SrPdAuAl2 in P4/nmm, no. 129 was studied in r2SCAN, where its imaginary dielectric function ε2 (interband only) at 3 eV equals 6.0 and its imaginary dielectric function ε2 (interband only) at 5 eV equals 5.7.
Within r2SCAN, Mg4Ag15In in P4/mmm is found to have an imaginary dielectric function ε2 (interband only) at 0.5 eV of 47, an imaginary dielectric function ε2 (interband only) at 0.75 eV of 13, an imaginary dielectric function ε2 (interband only) at 1 eV of 5.6, an imaginary dielectric function ε2 (interband only) at 1.25 eV of 3.0, an imaginary dielectric function ε2 (interband only) at 1.5 eV of 1.8 and an imaginary dielectric function ε2 (interband only) at 2 eV of 2.2.
TiTaW2 in F-43m, no. 216 was studied in r2SCAN, where its imaginary dielectric function ε2 (interband only) at 3 eV equals 18 and its imaginary dielectric function ε2 (interband only) at 5 eV equals 20.
Within r2SCAN, MoRu2 in P6_3/mmc, no. 194 is found to have an imaginary dielectric function ε2 (interband only) at 0.5 eV of 138, an imaginary dielectric function ε2 (interband only) at 0.75 eV of 91, an imaginary dielectric function ε2 (interband only) at 1 eV of 90, an imaginary dielectric function ε2 (interband only) at 1.25 eV of 77, an imaginary dielectric function ε2 (interband only) at 1.5 eV of 71 and an imaginary dielectric function ε2 (interband only) at 2 eV of 49.